Compound & Case & Theory & Remark & Result \\
\hline
the gas-phase protolysis WCl5 + HN(CH3)2 → W(N(CH3)2)Cl4 + HCl & - & transition-state theory with Eckart tunneling on PBE0-D3(BJ)//ωB97X-D3(BJ) & the same calculation in ωB97M-V missed its lab check on rates; strong spin-orbit coupling is left out & log10 k$_{HPL}$ at 100 °C (k in cm³/molecule/s) -16.5; log10 k$_{HPL}$ at 200 °C (k in cm³/molecule/s) -16.0; log10 k$_{HPL}$ at 300 °C (k in cm³/molecule/s) -15.7; log10 k$_{HPL}$ at 400 °C (k in cm³/molecule/s) -15.4 \\
gas-phase reaction WF6 + Si(NH2)4 → W(NH2)F5 + SiF(NH2)3 & second reactant: a molecular model of an amino group; surface modeled: silicon nitride & transition-state theory with Eckart tunneling on ωB97M-V//ωB97X-D3(BJ) & not checked against measurements; part of the path wasn't followed, so the barrier may be higher & log10 k$_{HPL}$ at 100 °C (k in cm³/molecule/s) -20.0; log10 k$_{HPL}$ at 200 °C (k in cm³/molecule/s) -19.0; log10 k$_{HPL}$ at 300 °C (k in cm³/molecule/s) -18.4; log10 k$_{HPL}$ at 400 °C (k in cm³/molecule/s) -17.9 \\
protonolysis reaction SiHCl$_3$(g) + N$_2$H$_4$(g) → SiHCl$_2$NHNH$_2$(g) + HCl(g) & - & transition-state theory with Eckart tunneling on r2SCAN-D4//ωB97X-D3(BJ) & the same calculation in ωB97M-V missed its lab check on rates & log10 k$_{HPL}$ at 100 °C (k in cm³/molecule/s) -18.4; log10 k$_{HPL}$ at 200 °C (k in cm³/molecule/s) -17.6; log10 k$_{HPL}$ at 300 °C (k in cm³/molecule/s) -17.0; log10 k$_{HPL}$ at 400 °C (k in cm³/molecule/s) -16.6 \\
the gas-phase ligand exchange RhF6 + AlCl3 → RhClF5 + AlCl2F & - & transition-state theory with Eckart tunneling on r2SCAN-D4//ωB97X-D3(BJ) & not checked against measurements; in ωB97M-V at 300 °C it's limited by collisions, so only an upper bound; a lower saddle may exist; overstated, as the saddle lies below the reactants; the pair may be trapped as a complex & log10 k$_{HPL}$ at 100 °C (k in cm³/molecule/s) -9.6; log10 k$_{HPL}$ at 200 °C (k in cm³/molecule/s) -9.6; log10 k$_{HPL}$ at 300 °C (k in cm³/molecule/s) -9.5; log10 k$_{HPL}$ at 400 °C (k in cm³/molecule/s) -9.5 \\
PtCl₂(CO)₂ + SiH₄ → Pt(SiH₃)Cl(CO)₂ + HCl (silylation, gas phase) & - & transition-state theory with Eckart tunneling on r2SCAN-D4//ωB97X-D3(BJ) & not checked against measurements & log10 k$_{HPL}$ at 100 °C (k in cm³/molecule/s) -27.3; log10 k$_{HPL}$ at 200 °C (k in cm³/molecule/s) -24.3; log10 k$_{HPL}$ at 300 °C (k in cm³/molecule/s) -22.3; log10 k$_{HPL}$ at 400 °C (k in cm³/molecule/s) -20.8 \\
the gas-phase ligand exchange Pt(MeCp)(CH3)3 + SiH2Cl2 → PtH(MeCp)(CH3)2 + SiHCl2CH3 & - & transition-state theory with Eckart tunneling on r2SCAN-D4//ωB97X-D3(BJ) & not checked against measurements; part of the path wasn't followed, so the barrier may be higher & log10 k$_{HPL}$ at 100 °C (k in cm³/molecule/s) -33.8; log10 k$_{HPL}$ at 200 °C (k in cm³/molecule/s) -30.1; log10 k$_{HPL}$ at 300 °C (k in cm³/molecule/s) -27.6; log10 k$_{HPL}$ at 400 °C (k in cm³/molecule/s) -25.9 \\
homogeneous gas reaction SiH$_2$I$_2$ + SiCl$_2$ → SiHCl$_2$SiHI$_2$ (bond insertion) & - & transition-state theory with Eckart tunneling on PW6B95-D3(BJ)//ωB97X-D3(BJ) & the same calculation in ωB97M-V missed its lab check on rates; may be far slower at low pressure & log10 k$_{HPL}$ at 100 °C (k in cm³/molecule/s) -22.6; log10 k$_{HPL}$ at 200 °C (k in cm³/molecule/s) -21.0; log10 k$_{HPL}$ at 300 °C (k in cm³/molecule/s) -20.0; log10 k$_{HPL}$ at 400 °C (k in cm³/molecule/s) -19.2 \\
gas-phase ligand exchange Ir(MeCp)(chd) + AlH3 → IrH(chd) + AlH2(MeCp) & chd: 1,3-cyclohexadiene & transition-state theory with Eckart tunneling on r2SCAN-D4//ωB97X-D3(BJ) & not checked against measurements; in ωB97M-V at 300 °C it's limited by the products' separation, so only an upper bound & log10 k$_{HPL}$ at 100 °C (k in cm³/molecule/s) -26.3; log10 k$_{HPL}$ at 200 °C (k in cm³/molecule/s) -22.1; log10 k$_{HPL}$ at 300 °C (k in cm³/molecule/s) -19.3; log10 k$_{HPL}$ at 400 °C (k in cm³/molecule/s) -17.4 \\
gas-phase protolysis MoH2Cp2 + N2H4 → MoH(NH2NH)Cp2 + H2 & - & transition-state theory with Eckart tunneling on PW6B95-D3(BJ)//ωB97X-D3(BJ) & the same calculation in ωB97M-V missed its lab check on rates; one step's saddle wasn't found in DFT & log10 k$_{HPL}$ at 100 °C (k in cm³/molecule/s) -50.8; log10 k$_{HPL}$ at 200 °C (k in cm³/molecule/s) -43.1; log10 k$_{HPL}$ at 300 °C (k in cm³/molecule/s) -38.0; log10 k$_{HPL}$ at 400 °C (k in cm³/molecule/s) -34.5 \\
gas-phase reaction SiCl3(CH2CH2CH3) + cyclo[CH2SiH2CH2SiH2] → SiCl2(CH2CH2CH3)(CH2SiH2CH2SiH2Cl) & second reactant: a molecular model of a carbosilane ring of two Si; surface modeled: a low-k organosilicate & transition-state theory with Eckart tunneling on ωB97M-V//ωB97X-D3(BJ) & not checked against measurements & log10 k$_{HPL}$ at 100 °C (k in cm³/molecule/s) -40.6; log10 k$_{HPL}$ at 200 °C (k in cm³/molecule/s) -35.4; log10 k$_{HPL}$ at 300 °C (k in cm³/molecule/s) -32.0; log10 k$_{HPL}$ at 400 °C (k in cm³/molecule/s) -29.6 \\
gas-phase ligand-exchange reaction TiF$_4$ + SiH(CH$_3$)$_3$ → TiHF$_3$ + SiF(CH$_3$)$_3$ & - & transition-state theory with Eckart tunneling on ωB97M-V//ωB97X-D3(BJ) & not checked against measurements & log10 k$_{HPL}$ at 100 °C (k in cm³/molecule/s) -26.6; log10 k$_{HPL}$ at 200 °C (k in cm³/molecule/s) -24.0; log10 k$_{HPL}$ at 300 °C (k in cm³/molecule/s) -22.2; log10 k$_{HPL}$ at 400 °C (k in cm³/molecule/s) -21.0 \\
gas-phase ligand-exchange reaction HfF$_4$ + SiH$_2$Cl$_2$ → HfHF$_3$ + SiHCl$_2$F & - & transition-state theory with Eckart tunneling on r2SCAN-D4//ωB97X-D3(BJ) & not checked against measurements & log10 k$_{HPL}$ at 100 °C (k in cm³/molecule/s) -23.9; log10 k$_{HPL}$ at 200 °C (k in cm³/molecule/s) -22.0; log10 k$_{HPL}$ at 300 °C (k in cm³/molecule/s) -20.7; log10 k$_{HPL}$ at 400 °C (k in cm³/molecule/s) -19.8 \\
vapor-phase conversion of In(CH$_3$)$_3$ and CH$_3$ into In(CH$_2$)(CH$_3$)$_2$ and CH$_4$ by an abstraction mechanism & - & transition-state theory with Eckart tunneling on ωB97M-V//ωB97X-D3(BJ) & - & log10 k$_{HPL}$ at 100 °C (k in cm³/molecule/s) -19.3; log10 k$_{HPL}$ at 200 °C (k in cm³/molecule/s) -18.2; log10 k$_{HPL}$ at 300 °C (k in cm³/molecule/s) -17.3; log10 k$_{HPL}$ at 400 °C (k in cm³/molecule/s) -16.6 \\
protonolysis reaction SiH(CH$_3$)$_3$(g) + HCl(g) → SiCl(CH$_3$)$_3$(g) + H$_2$(g) & - & transition-state theory with Eckart tunneling on r2SCAN-D4//ωB97X-D3(BJ) & the same calculation in ωB97M-V missed its lab check on rates & log10 k$_{HPL}$ at 100 °C (k in cm³/molecule/s) -28.4; log10 k$_{HPL}$ at 200 °C (k in cm³/molecule/s) -25.1; log10 k$_{HPL}$ at 300 °C (k in cm³/molecule/s) -23.0; log10 k$_{HPL}$ at 400 °C (k in cm³/molecule/s) -21.4 \\
gas-phase protolysis MoO2Br2 + HN(CH3)2 → MoO2(N(CH3)2)Br + HBr & - & transition-state theory with Eckart tunneling on PW6B95-D3(BJ)//ωB97X-D3(BJ) & the same calculation in ωB97M-V missed its lab check on rates & log10 k$_{HPL}$ at 100 °C (k in cm³/molecule/s) -20.7; log10 k$_{HPL}$ at 200 °C (k in cm³/molecule/s) -19.4; log10 k$_{HPL}$ at 300 °C (k in cm³/molecule/s) -18.5; log10 k$_{HPL}$ at 400 °C (k in cm³/molecule/s) -17.8 \\
gas-phase abstraction Ir(MeCp)(cod) + CH3 → Ir(cyclo[CH2CH2CHCHCH2CHCHCH])(MeCp) + CH4 & cod: 1,5-cyclooctadiene & transition-state theory with Eckart tunneling on ωB97M-V//ωB97X-D3(BJ) & not checked against measurements & log10 k$_{HPL}$ at 100 °C (k in cm³/molecule/s) -17.9; log10 k$_{HPL}$ at 200 °C (k in cm³/molecule/s) -17.0; log10 k$_{HPL}$ at 300 °C (k in cm³/molecule/s) -16.4; log10 k$_{HPL}$ at 400 °C (k in cm³/molecule/s) -15.9 \\
gas-phase ligand exchange Rh(acac)3 + AlH3 → RhH(acac)2 + AlH2(acac) & acac: acetylacetonate & transition-state theory with Eckart tunneling on PW6B95-D3(BJ)//ωB97X-D3(BJ) & not checked against measurements & log10 k$_{HPL}$ at 100 °C (k in cm³/molecule/s) -17.6; log10 k$_{HPL}$ at 200 °C (k in cm³/molecule/s) -16.6; log10 k$_{HPL}$ at 300 °C (k in cm³/molecule/s) -15.9; log10 k$_{HPL}$ at 400 °C (k in cm³/molecule/s) -15.4 \\
gas-phase reaction Si(CH3)2(N(CH3)2)2 + Si(OH)(NH2)3 → Si(CH3)2(N(CH3)2)(OSi(NH2)3) + HN(CH3)2 & second reactant: a molecular model of a silanol on nitride; surface modeled: silicon nitride & transition-state theory with Eckart tunneling on ωB97M-V//ωB97X-D3(BJ) & not checked against measurements; part of the path wasn't followed, so the barrier may be higher & log10 k$_{HPL}$ at 100 °C (k in cm³/molecule/s) -25.3; log10 k$_{HPL}$ at 200 °C (k in cm³/molecule/s) -23.6; log10 k$_{HPL}$ at 300 °C (k in cm³/molecule/s) -22.5; log10 k$_{HPL}$ at 400 °C (k in cm³/molecule/s) -21.7 \\
gas-phase reaction CH3C(O)OH + cyclo[CH2SiH2CH2SiH2] → CH3SiH2CH2SiH2OC(CH3)O & second reactant: a molecular model of a carbosilane ring of two Si; surface modeled: a low-k organosilicate & transition-state theory with Eckart tunneling on ωB97M-V//ωB97X-D3(BJ) & not checked against measurements & log10 k$_{HPL}$ at 100 °C (k in cm³/molecule/s) -28.9; log10 k$_{HPL}$ at 200 °C (k in cm³/molecule/s) -26.1; log10 k$_{HPL}$ at 300 °C (k in cm³/molecule/s) -24.2; log10 k$_{HPL}$ at 400 °C (k in cm³/molecule/s) -22.8 \\
gas-phase silylation Co(tmeda)Cl2 + Si2H6 → Co(tmeda)(SiH3)Cl + SiH3Cl & tmeda: tetramethylethylenediamine & transition-state theory with Eckart tunneling on r2SCAN-D4//ωB97X-D3(BJ) & not checked against measurements & log10 k$_{HPL}$ at 100 °C (k in cm³/molecule/s) -31.0; log10 k$_{HPL}$ at 200 °C (k in cm³/molecule/s) -27.7; log10 k$_{HPL}$ at 300 °C (k in cm³/molecule/s) -25.6; log10 k$_{HPL}$ at 400 °C (k in cm³/molecule/s) -24.0 \\
vapor-phase conversion of RhCl(CO) into Rh(NH$_2$)$_2$Cl(CO) via N$_2$H$_4$ oxidative addition & - & transition-state theory with Eckart tunneling on PBE0-D3(BJ)//ωB97X-D3(BJ) & the same calculation in ωB97M-V missed its lab check on rates; part of the path wasn't followed, so the barrier may be higher; needs a change of spin, so may be far slower; a far lower saddle may exist; may be far slower at low pressure; another path may be far faster & log10 of the high-pressure-limit rate constant (cm³ molecule⁻¹ s⁻¹) for the triplet pathway at 100 °C -21.1; log10 of the high-pressure-limit rate constant (cm³ molecule⁻¹ s⁻¹) for the triplet pathway at 200 °C -19.5; log10 of the high-pressure-limit rate constant (cm³ molecule⁻¹ s⁻¹) for the triplet pathway at 300 °C -18.4; log10 of the high-pressure-limit rate constant (cm³ molecule⁻¹ s⁻¹) for the triplet pathway at 400 °C -17.6 \\
gas-phase protolysis Ni(tmeda)Cl2 + HCOOH → Ni(tmeda)(HCOO)Cl + HCl & tmeda: tetramethylethylenediamine & transition-state theory with Eckart tunneling on ωB97M-V//ωB97X-D3(BJ) & this method missed its lab check on rates & log10 k$_{HPL}$ at 100 °C (k in cm³/molecule/s) -16.6; log10 k$_{HPL}$ at 200 °C (k in cm³/molecule/s) -16.3; log10 k$_{HPL}$ at 300 °C (k in cm³/molecule/s) -16.1; log10 k$_{HPL}$ at 400 °C (k in cm³/molecule/s) -15.9 \\
gas-phase reaction Ni(tmeda)Cl$_2$ + Si$_2$H$_6$ → NiH(tmeda)Cl + SiH$_3$SiH$_2$Cl & tmeda: tetramethylethylenediamine & transition-state theory with Eckart tunneling on ωB97M-V//ωB97X-D3(BJ) & not checked against measurements & log10 k$_{HPL}$ at 100 °C (k in cm³/molecule/s) -26.7; log10 k$_{HPL}$ at 200 °C (k in cm³/molecule/s) -24.3; log10 k$_{HPL}$ at 300 °C (k in cm³/molecule/s) -22.8; log10 k$_{HPL}$ at 400 °C (k in cm³/molecule/s) -21.6 \\
gas-phase reaction HN(CH3)2 + Si(CH3)(OSiH3)3 → CH4 + Si(OSiH3)3(N(CH3)2) & second reactant: a molecular model of a methyl; surface modeled: a low-k organosilicate & transition-state theory with Eckart tunneling on ωB97M-V//ωB97X-D3(BJ) & not checked against measurements & log10 k$_{HPL}$ at 100 °C (k in cm³/molecule/s) -38.8; log10 k$_{HPL}$ at 200 °C (k in cm³/molecule/s) -33.7; log10 k$_{HPL}$ at 300 °C (k in cm³/molecule/s) -30.4; log10 k$_{HPL}$ at 400 °C (k in cm³/molecule/s) -27.9 \\
the gas-phase ligand exchange SiH3N(CH3)2 + AlI3 → SiH2IN(CH3)2 + AlHI2 & - & transition-state theory with Eckart tunneling on ωB97M-V//ωB97X-D3(BJ) & not checked against measurements; the pair may be trapped as a complex & log10 k$_{HPL}$ at 100 °C (k in cm³/molecule/s) -19.7; log10 k$_{HPL}$ at 200 °C (k in cm³/molecule/s) -18.9; log10 k$_{HPL}$ at 300 °C (k in cm³/molecule/s) -18.3; log10 k$_{HPL}$ at 400 °C (k in cm³/molecule/s) -17.9 \\
protonolysis reaction WCl$_6$(g) + CH$_3$OH(g) → W(CH$_3$O)Cl$_5$(g) + HCl(g) & - & transition-state theory with Eckart tunneling on PW6B95-D3(BJ)//ωB97X-D3(BJ) (ωB97X-V for some structures) & the same calculation in ωB97M-V missed its lab check on rates; part of the path wasn't followed, so the barrier may be higher & log10 k$_{HPL}$ at 100 °C (k in cm³/molecule/s) -23.7; log10 k$_{HPL}$ at 200 °C (k in cm³/molecule/s) -21.6; log10 k$_{HPL}$ at 300 °C (k in cm³/molecule/s) -20.1; log10 k$_{HPL}$ at 400 °C (k in cm³/molecule/s) -19.1 \\
the gas-phase reaction Ru(chd)(CO)2 + cyclo[NHSiH2NHSiH2] → RuH(cyclo[NSiH2NHSiH2])(chd)(CO)2 & second reactant: a molecular model of a silazane ring of two Si; surface modeled: silicon nitride; chd: 1,3-cyclohexadiene & transition-state theory with Eckart tunneling on ωB97M-V//ωB97X-D3(BJ) & not checked against measurements; the pair has a much lower bound form, so the molecule may stay on the site instead; a structure keeps a stray imaginary mode & log10 k$_{HPL}$ at 100 °C (k in cm³/molecule/s) -24.1; log10 k$_{HPL}$ at 200 °C (k in cm³/molecule/s) -22.3; log10 k$_{HPL}$ at 300 °C (k in cm³/molecule/s) -21.1; log10 k$_{HPL}$ at 400 °C (k in cm³/molecule/s) -20.2 \\
gas-phase ligand-exchange reaction SiHCl$_3$ + TiCl$_4$ → SiCl$_4$ + TiHCl$_3$ & - & transition-state theory with Eckart tunneling on PBE0-D3(BJ)//ωB97X-D3(BJ) & not checked against measurements & log10 k$_{HPL}$ at 100 °C (k in cm³/molecule/s) -30.8; log10 k$_{HPL}$ at 200 °C (k in cm³/molecule/s) -27.4; log10 k$_{HPL}$ at 300 °C (k in cm³/molecule/s) -25.2; log10 k$_{HPL}$ at 400 °C (k in cm³/molecule/s) -23.6 \\
the gas-phase reaction MoOF4 + Si(OH)2(OSiH3)2 → MoO(OSi(OH)(OSiH3)2)F3 + HF & second reactant: a molecular model of a geminal silanol; surface modeled: silica & transition-state theory with Eckart tunneling on PW6B95-D3(BJ)//ωB97X-D3(BJ) (ωB97X-V for some structures) & not checked against measurements & log10 k$_{HPL}$ at 100 °C (k in cm³/molecule/s) -17.0; log10 k$_{HPL}$ at 200 °C (k in cm³/molecule/s) -16.8; log10 k$_{HPL}$ at 300 °C (k in cm³/molecule/s) -16.6; log10 k$_{HPL}$ at 400 °C (k in cm³/molecule/s) -16.5 \\
the gas-phase oxidative addition Ir(acac)(cod) + NH3 → IrH(acac)(NH2)(cod) & acac: acetylacetonate, cod: 1,5-cyclooctadiene & transition-state theory with Eckart tunneling on PW6B95-D3(BJ)//ωB97X-D3(BJ) & the same calculation in ωB97M-V missed its lab check on rates; may be far slower at low pressure & log10 k$_{HPL}$ at 100 °C (k in cm³/molecule/s) -33.9; log10 k$_{HPL}$ at 200 °C (k in cm³/molecule/s) -29.6; log10 k$_{HPL}$ at 300 °C (k in cm³/molecule/s) -26.7; log10 k$_{HPL}$ at 400 °C (k in cm³/molecule/s) -24.7 \\
gas-phase abstraction Hf(N(CH3)2)4 + H → Hf(CH3NCH2)(N(CH3)2)3 + H2 & - & transition-state theory with Eckart tunneling on PBE0-D3(BJ)//ωB97X-D3(BJ) & not checked against measurements & log10 k$_{HPL}$ at 100 °C (k in cm³/molecule/s) -10.2; log10 k$_{HPL}$ at 200 °C (k in cm³/molecule/s) -10.2; log10 k$_{HPL}$ at 300 °C (k in cm³/molecule/s) -10.1; log10 k$_{HPL}$ at 400 °C (k in cm³/molecule/s) -10.1 \\
MoF₆ + (CH₃)₂NNH₂ → Mo(CH₃N(CH₃)NH)F₅ + HF (protonolysis, gas phase) & - & transition-state theory with Eckart tunneling on PW6B95-D3(BJ)//ωB97X-D3(BJ) & the same calculation in ωB97M-V missed its lab check on rates & log10 k$_{HPL}$ at 100 °C (k in cm³/molecule/s) -18.5; log10 k$_{HPL}$ at 200 °C (k in cm³/molecule/s) -17.9; log10 k$_{HPL}$ at 300 °C (k in cm³/molecule/s) -17.5; log10 k$_{HPL}$ at 400 °C (k in cm³/molecule/s) -17.1 \\